tetragonal MgSn<sub>4</sub>SeTe<sub>4</sub> (No. 107) was studied in PET-MAD-S 1.6 (machine-learned potential), where its lowest optical phonon at the zone centre (negative if imaginary) equals -69.56 cm⁻¹. Within PET-MAD-S 1.6 (machine-learned potential), In2GaAlN4 (Pm) (-2% uniaxial strain along [001]) is found to have a volume of 13.0 Å³ per atom. chalcopyrite BeSiN<sub>2</sub> (No. 122) (-1.6% uniaxial strain along [001]) was studied in DFT (PBEsol), where its hole mass (harmonic mean over directions) equals 0.723 m_e, its energy relative to the unstrained cell equals 2.021 meV/atom and its uniaxial stress, positive in tension equals -4.677 GPa. Within rVV10, rhombohedral Mn<sub>2</sub>SbPSe<sub>6</sub> (No. 146) (-1.2% biaxial strain in the (0001) plane) is found to have a strain normal to the (0001) plane of 1.383 %. Within WC, HgS (P63mc) (+1.5% biaxial strain in the (0001) plane) is found to have an energy relative to the unstrained cell of 3.152 meV/atom and a mean in-plane stress, positive in tension of 1.269 GPa. monoclinic W<sub>2</sub>MoGeSi<sub>5</sub> (No. 8) (-3% uniaxial strain along [010], other dimensions held) was studied in DFT (PBE), where its mean distance to the nearest neighbour equals 2.580 Å, its shortest distance from Mo to its first shell of neighbours equals 2.574 Å and its longest distance from Mo to its first shell of neighbours equals 2.704 Å. Within DFT (r2SCAN), rhombohedral Li<sub>2</sub>PTaO<sub>6</sub> (No. 146) is found to have a calculated smallest direct gap of 3.961 eV. monoclinic Gd<sub>2</sub>NiPtO<sub>6</sub> (No. 14) was studied in PBE+U, where its net magnetic moment equals 1.60 μB per atom. Within DFT (PBE), tetragonal La<sub>2</sub>MnAlO<sub>6</sub> (No. 123) (at 5 GPa) (remark: doubtful) is found to have a spin polarisation near the Fermi level of -36.97 % and a largest spin moment on one atom of 3.158 μB. Within DFT (LDA), Sb2SSeTe (R3m) (-0.75% biaxial strain in the (0001) plane) is found to have a calculated band gap of 0.56 eV. rhombohedral AgCu<sub>4</sub>NiSn<sub>2</sub> (No. 160) (at 8 GPa) was studied in WC, where its density of states within about 0.2 eV of the Fermi level equals 0.294 states/eV per atom. An atomically thin sheet of ordered W<sub>0.5</sub>Mo<sub>0.5</sub>O<sub>3</sub> (+1.2% uniaxial strain along a shortest lattice vector) was studied in DFT (PBEsol) (remark: doubtful), where its electron affinity equals 7.01 eV. Within DFT (PBE), rhombohedral Mn<sub>3</sub>SO<sub>6</sub> (No. 146) is found to have a largest spin moment on one atom of 4.765 μB. Within DFT (PBEsol), tetragonal ordered CdS<sub>0.5</sub>Se<sub>0.5</sub> (No. 115) (+3% biaxial strain in the (001) plane, other dimensions held) is found to have a lowest optical phonon at the zone centre (negative if imaginary) of 49.76 cm⁻¹. Within DFT (PBE), cubic GaB<sub>3</sub>P<sub>4</sub> (No. 215) is found to have a calculated smallest direct gap of 0.402 eV. Within DFT (PBEsol), tetragonal RuNiTi<sub>2</sub> (No. 123) (on the lattice of RuNiAl2) is found to have a density of states within about 0.2 eV of the Fermi level of 0.950 states/eV per atom and a mean Fermi velocity of 3.106 10⁵ m/s.